Computed values

reaction CH$_3$C(C)CC(CH$_2$)CH$_2$* + O* → CH$_3$C(C)CC(CH)CH$_2$* + OH* on the Ru(10-15) surface by r²SCAN+rVV10//rev-vdW-DF2 (remark: not checked against measurements) → reaction energy with each species adsorbed separately 0.29 eV
SiH$_3$N(CH$_3$)$_2$(a) → N(CH$_3$)$_2$(a) + SiH$_3$(a) on the molybdenum (110) surface by optB88-vdW//rev-vdW-DF2 (remark: not checked against measurements) → reaction energy with each species adsorbed separately -0.17 eV